Simulation summary

At the HSEsol level, Pd4Zn2SnGe [P4/mmm, tetragonal] shows a DOS near EF (about ±0.4 eV) of 0.305 states/eV per atom.

According to mBEEF, a Ga substitutional on Al in TiRuRhAl [F-43m, cubic] (1 of 8 replaced) has a DOS near EF (about ±0.4 eV) of 0.111 states/eV per atom.

At the r2SCAN level, diniobium carbide [Pnma, orthorhombic] shows a DOS near EF (about ±0.4 eV) of 0.366 states/eV per atom, a GH of 127.9 GPa, an isotropic Young's modulus in the Voigt–Reuss–Hill (VRH) scheme of 325.4 GPa, a Poisson's ratio (Voigt–Reuss–Hill average) of 0.272, a longitudinal sound velocity vl (polycrystalline) of 7.245 km/s and a shear sound speed (polycrystalline) of 4.055 km/s.

According to r2SCAN, Zr8ZnO9 [R3, rhombohedral] (dopants far apart) has a DOS near EF (about ±0.4 eV) of 0.364 states/eV per atom.

At the HSE06 level, a neutral vacancy on the B sublattice (site 1 of 2) in ScV3B8 [P6/mmm, hexagonal] (supercell of 48 atoms) shows a DOS near EF (about ±0.4 eV) of 0.244 states/eV per atom.

At the PBEsol level, neutral In on the Te site (site 1 of 3) in In8Te3Se2S3 [Cm, monoclinic] (supercell of 48 atoms) shows a DOS near EF (about ±0.4 eV) of 0.392 states/eV per atom.

According to r²SCAN+rVV10, a S substitutional on Se (site 1 of 2) in La8As3PSe4 [R-3m, rhombohedral] (1 of 8 replaced) has a DOS near EF (about ±0.4 eV) of 0.422 states/eV per atom.

At the r²SCAN-L level, a Nb substitutional on Zr in Zr3O [P6322, hexagonal] (1 of 18 replaced) shows a DOS near EF (about ±0.4 eV) of 0.676 states/eV per atom.

At the r2SCAN level, Cd substituting for In in Ti5In2 [C2/m] (1 in 8) shows a DOS near EF (about ±0.4 eV) of 1.046 states/eV per atom.

According to r2SCAN, Ta substituting for Cu in θ-Al2Cu [I4/mcm] (6.25% Ta) has a DOS near EF (about ±0.4 eV) of 0.339 states/eV per atom.

At the r²SCAN+rVV10 level, a neutral vacancy on the Al sublattice (site 2 of 5) in Mo2CoAl9 [P1, triclinic] (supercell of 36 atoms) shows a DOS near EF (about ±0.4 eV) of 0.480 states/eV per atom.

At the BEEF-vdW level, a neutral native Mg interstitial in MgY5Sc4 [P4/mmm, tetragonal] (supercell of 40 atoms) shows a DOS near EF (about ±0.4 eV) of 1.434 states/eV per atom.

At the LDA level, MnPd3PtZn3 [Pmmm] shows a DOS near EF (about ±0.4 eV) of 0.299 states/eV per atom, a spin polarization P close to the Fermi level of -19.30 % and a largest local magnetic moment (spin contribution) of 3.799 μ_B.

At the PBEsol level, a neutral vacancy on the Ga sublattice in TiCoPtGa [R3m, rhombohedral] (supercell of 32 atoms) shows a DOS near EF (about ±0.4 eV) of 0.677 states/eV per atom, a spin polarization P close to the Fermi level of -3.53 %, a total spin magnetic moment of the cell of 1.741 μ_B and a largest local magnetic moment (spin contribution) of 1.236 μ_B.

At the AM05 level, a Ca substitutional on Mg (next to 1 Al, 3 Mg and 12 Zn) in Mg3Zn8Al [R3m, rhombohedral] (x_Ca = 16.7%) shows a DOS near EF (about ±0.4 eV) of 0.326 states/eV per atom.

According to LDA, YSc2Hf3N6 [C2/m, monoclinic] has a DOS near EF (about ±0.4 eV) of 0.237 states/eV per atom.